Calculations on LiZnBO$_{3}$ (No. 9) with r²SCAN yield a mass per unit volume of 3.80 g/cm^3 and a cohesive energy of 5.22 eV/atom.